DFT results

## GdZnSn$_2$ (space group P4/nmm, no. 129)
r²SCAN results
first-neighbor distance r(Zn–Sn): 2.79 Å
Sn–Sn nearest-neighbor distance: 3.08 Å
first-neighbor distance r(Gd–Sn): 3.16 Å